- tetragonal rutile SnO2, sodium on the tin site, in the q = -3 charge state: HSE06 on-site force constant of Na (softest direction) 5.0 eV/Å², on-site force constant of Na (intermediate direction) 8.0 eV/Å², on-site force constant of Na (stiffest direction) 9.5 eV/Å²
- monoclinic HfO2 (space group P21/c), Na on Hf's site, charge -3: PBEsol on-site force constant of Na (softest direction) 5.2 eV/Å², on-site force constant of Na (intermediate direction) 6.8 eV/Å², on-site force constant of Na (stiffest direction) 7.5 eV/Å²
- zinc-blende SiC, sodium on the carbon site, charge state +3, Na relaxed off-center: PBEsol (remark: from a small supercell, whose images affect the defect strongly; rough, as a distortion around the defect is nearly unstable) on-site force constant of Na (softest direction) 3.6 eV/Å², on-site force constant of Na (intermediate direction) 9.8 eV/Å², on-site force constant of Na (stiffest direction) 10.1 eV/Å²
- Ga1 In1 O4 Zn1 (space group #160), sodium on the indium site, ordered structure, -2 charge state: HSE06 (remark: its small supercell probably lowers the symmetry) on-site force constant of Na (softest direction) 2.8 eV/Å², on-site force constant of Na (intermediate direction) 5.7 eV/Å², on-site force constant of Na (stiffest direction) 5.8 eV/Å²